ScHf₃Si₄ (scandium hafnium silicide) (Pm), (1 0 0)-oriented surface, HfSi termination above Si / r²SCAN / work function 3.79 eV
LaMoAsO (P4/nmm), (1 0 2)-oriented surface, MoO termination above As / r²SCAN / work function 3.23 eV
SrCu₃O₄ (strontium copper oxide) (P4/mmm), (0 0 1)-oriented surface, Sr termination above Cu₃O₄ / r²SCAN / work function 2.19 eV
LaMgFe2Al7 (Pbam), (100) surface, ending in Al over Mg / r²SCAN / work function 3.60 eV